NbTa₂Si [Ama2, orthorhombic], +0.5% biaxial strain in the (010) plane / PBEsol / D(E) averaged from about 0.2 eV below to about 0.2 eV above EF: 1.098 states/eV per atom / E(ε) − E(0): 0.756 meV atom⁻¹ / mean in-plane stress (negative in compression): 1.517 GPa
In3Ga2AsSb4 [R3m], -1.5% uniaxial strain along [0001] / HSE06 / mean atomic volume: 31 A^3/atom
Co₅Fe₄ [I4/mmm, tetragonal] / PBEsol / mean atomic volume: 11 A^3/atom
Na2La4Ta2S11O [P1] / r2SCAN / static dielectric constant ε0: 27
Ru₃NbB [Pm3̄m, cubic] / HSE06 / calculated band gap: 0.0 eV
Zr₆CN₅ [P4/mmm, tetragonal] / SevenNet-l3i5 (machine-learned potential) / mean atomic volume: 12 A^3/atom
Cs₃O₄F [I4/mmm, tetragonal] / PBEsol / bulk modulus K: 21 GPa
Al₃In₂AsSb₄ [R3m, rhombohedral] / MGGAC / hole effective mass mh* harmonically averaged over directions: 0.228 m0